With r2SCAN+rVV10, we obtain for the etch step (*N)2(*NH)SiF + HF(g) + NH3(g) → (*N)2SiF2···*NH2 + NH3(g) (HF adding across the Si-N back bond (to *NH), with NH3 as the proton's relay) on amorphous Si3N4 with F and NH surface densities of 4.3 and 4.3 nm⁻², respectively (at the Si that starts bonded to F at 1.59, N at 1.69, N at 1.80 and N at 1.84 Å, 1.16 nm² cell) (remark: not checked against measurements; one patch of a glass that a learned potential made; one site of one small amorphous model; the surface is metastable, as it has a lower form) a total adsorption energy of the two co-adsorbed reactants (negative for exothermic adsorption) of -1.46 eV.